| Formula | Space group | Case | Theory | Remark | Result |
|---|---|---|---|---|---|
| MgSbF5 | P21/c | - | HSE06@PBE | - | computed widest gap near the Fermi level 5.541 eV; computed gap between filled and empty levels 5.541 eV |
| Bi3SbTe6 | Cm, monoclinic | atomically thin sheet, layer number N = 1 | HSE06 | - | computed band gap 1.35 eV |
| rock-salt ZnO (001) | - | 13.0 Å thin film | PBE+D3 | doubtful: it includes the strain energy of another functional's geometry | surface energy 1.03 J/m2 |
| zinc-blende SnGe | - | - | PBEsol | - | lattice constant a 6.117 Å |
| Bi2GeO5 | Cmc21, orthorhombic | antimony atom occupying a germanium lattice site, on 1 of 4 sublattice sites | mBJ | - | net spin moment of the cell 1 μB; largest spin moment on one atom 0.231 μB |
| gold copper antimonide AuCuSb2 | P-3m1, trigonal | (10-10) slab, 14.9 Å thin film | PBE+D3(BJ) | doubtful: it includes the strain energy of another functional's geometry | surface energy 0.84 J/m2 |
| novgorodovaite (CaCH2O3Cl) | - | lanthanum atom occupying a calcium lattice site, on 1 of 4 sublattice sites | HSE06@PBE | - | computed widest gap near the Fermi level 3.782 eV; computed gap between filled and empty levels 1.302 eV; net spin moment of the cell 1 μB; largest spin moment on one atom 0.092 μB |
| magnesium tin oxide MgSn3O4 | I4mm, tetragonal | atomically thin sheet, layer number N = 1 | r2SCAN+D3(BJ) | - | cleavage energy 0.45 J/m2 |